Computed values

compound; space group; method; shear modulus [GPa]; elastic modulus [GPa]
SnPt2Ge2; #194; r²SCAN; 42; 114